First-principles data

Within non-spin-polarized r2SCAN+rVV10//rev-vdW-DF2 in VASP, the elementary step CH$_{3}$CH* → CH$_{3}$* + CH* on the (210) surface of HfSi (remark: the same calculation in rev-vdW-DF2 missed its lab check; these minima needn't be the lowest) is found to have a forward E$_{b}$ with the local minimum just ahead of the TS on the path as initial state of 1.651 eV and a reverse E$_{a}$ from the product-side minimum next to the TS of 0.542 eV. Within r2SCAN with spin–orbit coupling + Boltzmann transport with a constant mean free path, BaPdSi3 (I4mm) (r2SCAN structure) (remark: not checked against measurements) is found to have a transverse ordinary magnetoresistance Δρ/ρ$_{0}$ (three-axis mean, B × mean free path = 100 T·nm) of 1.2 %, a transverse ordinary magnetoresistance Δρ/ρ$_{0}$ (three-axis mean, B × mean free path = 1000 T·nm) of 35 %, an orbital Δρ$_{∥}$/ρ$_{0}$ averaged over three axes at Bℓ = 100 T·nm of 0.61 % and an orbital Δρ$_{∥}$/ρ$_{0}$ averaged over three axes at Bℓ = 1000 T·nm of 14 %. gaseous B(AsH3) (name: (arsine)boron) was studied in ωB97X-D3(BJ), where its B–As distance equals 2.280 angstrom. polar orthorhombic HfO$_{2}$ containing Ce on 12.5% of the cation sites in a planar arrangement, adjacent cation planes normal to the b axis being filled in turn (stress-free, Hf28Ce4O64 cell, single domain, axis 1 the long one and 3 along the polarization as counted from fluorite) was studied in DFT (r2SCAN) (remark: not checked against measurements), where its piezoelectric modulus d$_{33}$ equals -2.8 pm/V, its piezoelectric modulus d$_{31}$ equals -3.8 pm/V, its piezoelectric modulus d$_{32}$ equals -1.1 pm/V, its piezoelectric modulus d$_{15}$ equals -2.9 pm/V, its piezoelectric modulus d$_{24}$ equals 7.4 pm/V and its d33,f (clamped film, along c) equals -4.24 pm/V. gaseous WCl4(OH)2 was studied in PBE0-D3(BJ), where its min. d(W-Cl) (central atom–ligand) equals 2.274 angstrom, its longest center-to-ligand W-Cl distance equals 2.386 angstrom, its d(W-O), centre to ligand equals 1.841 angstrom, its intrinsic atomic orbital (IAO) charge of the central W atom equals 1.64 e and its net atomic charge of the central tungsten atom by Bader partitioning equals 2.86 e. Within hybrid DFT (HSE06), substitutional arsenic on the carbon site (As$_\text{C}$) in 3C-silicon carbide (F$\bar{4}$3m) (with the pure elements as reservoirs) (remark: not checked against measurements) is found to have a ΔH$_{f}$ (E$_{F}$ = E$_{VBM}$ + E$_{g}$/2) of 2.55 eV, a thermodynamically stable charge state at E$_{F}$ = E$_{VBM}$ + E$_{g}$/2 of 1 e and a defect formation energy at the valence band maximum (q = +1) of 1.44 eV. Within r2SCAN+rVV10, cubic zinc-blende GaN with 6.25% of the cations substituted by B (stress-free, one quasi-random Ga45B3N48 cell) is found to have an average QTAIM atomic charge of Ga of 1.65 e, an average QTAIM atomic charge of B of 2.19 e and an average QTAIM atomic charge of N of -1.69 e. Within ωB97M-V//ωB97X-D3(BJ), the gas-phase dissociation mmp⁻ → CH3OCH2C(O)CH3⁻ + CH3 (parent molecule: 1-methoxy-2-methyl-2-propoxyl radical) (remark: not checked against measurements) is found to have a 0 K dissociation energy of 2.84 eV.